DFT results

According to harmonic transition-state theory on RPBE//rev-vdW-DF2, BHF2* → BF2* + H* on Rh(100) (remark: no saddle was found on the path) has a log10 kf(200 °C) in s⁻¹ of 13.0, a log10 kf(300 °C) in s⁻¹ of 13.1, a log10 kf(400 °C) in s⁻¹ of 13.1, a log10 kb (s⁻¹ per site, unit coverages) at 300 °C of 7.9 and a log10 of the reactive sticking probability at 300 °C of -1.9.
At the harmonic transition-state theory on rev-vdW-DF2 level, the reaction Ru(cymene)(chd)* → Ru(chd)* + cymene* on Ru(10-15) precovered with 5.9 CO per nm² (1.69 nm² cell, chd: 1,3-cyclohexadiene, cymene: p-cymene) (remark: this method missed its lab check on clean surfaces' barriers; an adsorbate's ring lies on the surface, and has nearly left its metal; the barrier may be too high, as the path starts above the reactants' lowest state; only an estimate, as no saddle converged; may be too fast, as any rise to the separated fragments isn't counted) shows a log10 kf(200 °C) in s⁻¹ of -2.6, a log10 kf(300 °C) in s⁻¹ of 0.2 and a log10 kf(400 °C) in s⁻¹ of 2.2.